First-principles data

Compound, Symmetry, System, measured, Functional, Remark, Result
SiTe2, P21/c, "sheet, 1-layer slab", -, HSE06+D3, -, E_vac − E_VBM 5.6 eV
Ba3Cu2O5, -, "(010) film, about 8 Å thick (on the ordered crystal's own axes), with Pb for the outermost Ba", -, DFT-PBEsol, -, density of states within about 0.2 eV of the Fermi energy 0.456 states/eV per atom; spin polarisation in the vicinity of the Fermi level -52.26 %; largest single-site spin moment (m_max) 0.258 μ_B
PdSnF6, R-3, "In on the Sn site, 1 out of 4", -, DFT-r2SCAN, -, a 5.190 angstrom; unit cell dimension c 14.36 angstrom; average distance from the dopant site to its 6 nearest neighbors 2.089 angstrom; relative change in mean atomic volume -4.610 %
PbCd3Se2S2, Cm, -, -, N12, -, bulk elastic modulus 28 GPa
rocksalt BaO, -, -, "a = 5.539 Å (NaCl type, 298 K)", DFT-PBEsol, -, a 5.489 angstrom
La3GaO, P4/mmm, "(110) facet, film thickness 8.0 Å", -, DFT-HSE06, doubtful: it includes the strain energy of another functional's geometry, surface energy per unit area 0.6 J/m²
Mg2Zn3SSe4, Cm, "(010) facet, film thickness 6.0 Å", -, HSEsol, -, calculated band gap E_g 3.3 eV
ZnSnPSb, Cc, -, -, DFT-r2SCAN, -, harmonic mean of the directional hole effective masses 0.098 m_e
TiAgIn, C2/m, -, -, DFT-PBEsol, -, average volume per atom 18 Å3/atom
Pt4In, Imma, "(001) facet, film thickness 20.8 Å", -, DFT-r2SCAN, -, density of states within about 0.2 eV of the Fermi energy 0.711 states/eV per atom
Mg2ScTaO6, R3, -, -, HISS, -, calculated largest gap near E_F 7.089 eV; calculated energy gap between occupied and unoccupied states 7.089 eV
KNaPb2Br6, R3, "Sb on the Pb site (site 1 of 2), 1 out of 6", -, DFT-PBEsol, "doubtful: the moment doesn't fit the electron count, so bands are partly filled on this k-mesh", net magnetic moment of the simulation cell (spin only) 0.778 μ_B; largest single-site spin moment (m_max) 0.274 μ_B
CuSnSbSe3, P21/m, "(110) surface, 10.7 Å film", -, DFT-PBEsol, -, EA 4.1 eV
Ba3FeO4, R-3c, -, -, MGGAC, -, largest single-site spin moment (m_max) 3.481 μ_B
TiV2Mn, Immm, "neutral vanadium antisite on the Mn site, 36-atom host supercell, chemical potentials taken from the elemental phases", -, DFT (LDA), doubtful: it includes the strain energy of another functional's geometry, E_f 0.7 eV
LaPdCuZn, R3m, -, -, N12, -, density of states within about 0.4 eV of the Fermi energy 0.682 states/eV per atom
wurtz-stannite Cu2CdSnS4, -, "Bi on the Cd site, 1 out of 4", undoped Cu2CdSnS4 (I-42m): band gap = 1.37 eV, DFT-HSE06, doubtful, calculated largest gap near E_F 1.015 eV
InGaSTe, Pm, "Cl on the Te site (4-fold site), 1 out of 8", -, DFT-HSE06, -, calculated largest gap near E_F 0.715 eV; calculated energy gap between occupied and unoccupied states 0.000 eV
Fe3Ga2, R-3m, -, -, DFT-r2SCAN, -, density of states within about 0.2 eV of the Fermi energy 0.586 states/eV per atom; spin polarisation in the vicinity of the Fermi level -50.88 %; largest single-site spin moment (m_max) 2.572 μ_B
Ca10N4SeS3, P1, -, -, r2SCAN+D4, -, "energy of mixing ΔE_mix (reference states: Ca5N2Se2 and Ca5N2S2, both in space group C2/m) 1.432 meV/atom"
Fe6BGe2, P-62m, "neutral Fe vacancy (13-fold site), 27-atom host supercell, chemical potentials taken from the elemental phases", -, TM, doubtful: it includes the strain energy of another functional's geometry, E_f 1.3 eV
Hg2ZnTe3, P3m1, "(11-20) facet, film thickness 9.0 Å", -, DFT (LDA), -, EA 4.4 eV
ordered Sn0.3125Ge0.375Si0.3125, P1, "As on the Ge site (site 5 of 6), 1 out of 12", -, TM, doubtful: it includes the strain energy of another functional's geometry, substitution energy E_sub 0.3 eV
Hf5TeSe7, Cm, -, -, DFT-PBEsol, -, "density of states within about 0.4 eV of the Fermi energy 0.387 states/eV per atom; energy of mixing ΔE_mix (reference states: Hf5Te8 and Hf5Se8, both in space group C2/m) 5.035 meV/atom"
Ni3Au2In2, R-3m, "(0001) facet, film thickness 20.0 Å", -, DFT-HSE06, doubtful: it includes the strain energy of another functional's geometry, surface energy per unit area 1.1 J/m²
IrSnSe4, C2/m, "sheet, 1 layer", -, rVV10, -, formation energy per atom -0.1 eV atom⁻¹
Pt2Cu5Ge, Pbam, "(100) facet, film thickness 5.2 Å", -, DFT-HSE06, -, vacuum work function 4.5 eV
Mo2Ru3Co3, P-6m2, "neutral Mo vacancy (site 1 of 2), supercell of 24 atoms", -, DFT-HSE06, -, density of states within about 0.4 eV of the Fermi energy 0.524 states/eV per atom; spin polarisation in the vicinity of the Fermi level -11.67 %; net magnetic moment of the simulation cell (spin only) 16.81 μ_B; largest single-site spin moment (m_max) 2.062 μ_B
K4BeP2, R-3m, "(11-20) facet, film thickness 5.5 Å", -, WC, -, EA 1.4 eV
Mg5TiIr6, Immm, -, -, DFT-PBEsol, -, formation energy per atom -0.4 eV atom⁻¹
W2PtAl3, R-3m, -, -, DFT-PBEsol, -, C33 476.2 GPa; C44 121.5 GPa; ν_VRH 0.247; v_L (polycrystal) 5.545 km s⁻¹; transverse sound velocity v_t of the polycrystalline aggregate 3.215 km s⁻¹; θ_D from elastic constants 435.4 K
LaCrS3, Pnma, "(001) facet, film thickness 6.5 Å", -, GAM, -, EA 4.1 eV